First-principles data

Sn3TeSe8 (space group R-3m), ultrathin sheet, 1 layer; HSE06+D3(BJ); computed band gap: 0.92 eV
Ru2IrRhCo5Pt (space group Cm); vdW-DF-C09; computed band gap: 0.00 eV